Calculated properties

compound	space group	case	method	remark	defect formation enthalpy ΔHf [eV]
In2S3	R-3c	neutral Cu interstitial, 30-atom cell, In-rich	PBEsol+D3	doubtful: it includes the strain energy of another functional's geometry	1.33
WMoSe4	P-6m2	neutral H interstitial, 24-atom cell, from the pure elements	rev-vdW-DF2	-	1.11
Al2Ba3Si2	Immm	neutral vacancy on the Al sublattice (V_{Al}), 35-atom cell, from the pure elements	PBEsol	-	1.52
W2SSe3	P3m1	neutral Se vacancy (site 3 of 3), 24-atom cell, from the pure elements	optB88-vdW	doubtful: it includes the strain energy of another functional's geometry	2.52
ordered Ga0.25Al0.75N	P-43m	neutral vacancy on the N sublattice (V_{N}), 32-atom cell, from the pure elements	PBEsol	-	5.30
Heusler Co2FeSi	-	neutral antisite Fe on the Co sublattice (Fe_{Co}), 32-atom cell, from the pure elements	MACE-MPA-0 (machine-learned potential)	-	-0.04
ordered Hf0.8Zr0.2N	C2/m	neutral H interstitial (H_{i}), 30-atom cell, from the pure elements	r2SCAN	-	1.25
GaIn3S2Se2	R3m	neutral antisite In on the Ga sublattice (In_{Ga}), under +2.4% of biaxial strain in the (0001) plane (on the ordered crystal's own axes), 32-atom cell, from the pure elements	PET-OMat-S+D3(BJ) (machine-learned potential)	-	-0.18
S2Ti	-	neutral vacancy on the Ti sublattice (V_{Ti}) in a sheet, 48-atom cell, Ti-rich	MACE-MPA-0+D3(BJ) (machine-learned potential)	-	6.56
KZnBi	P4/nmm	neutral Zn-on-Bi antisite, 24-atom cell, from the pure elements	PET-OMAD-S (machine-learned potential)	-	1.44
CGe3	P3m1	neutral vacancy on the C sublattice (V_{C}) (site 1 of 2), 32-atom cell, C-rich	PBEsol	-	-0.48
K4Na2Al2As3P	P1	neutral As-on-Al antisite, 24-atom cell, from the pure elements	PBE	-	1.74
BaNbO6SrZr	F-43m	neutral vacancy on the Ba sublattice (V_{Ba}), 40-atom cell, from the pure elements	PET-OMAD-S (machine-learned potential)	-	2.23
CdHgSSe	Pmm2	neutral Se-on-Hg antisite, 32-atom cell, from the pure elements	MACE-MPA-0 (machine-learned potential)	-	1.49
CdGa4O8Zn	F-43m	neutral antisite Zn on the Ga sublattice (Zn_{Ga}), 28-atom cell, from the pure elements	LDA	doubtful: it includes the strain energy of another functional's geometry	2.88
CuPt-ordered Ga0.5In0.5As	R3m	neutral vacancy on the In sublattice (V_{In}), 28-atom cell, from the pure elements	PBE+D3	doubtful: it includes the strain energy of another functional's geometry	2.61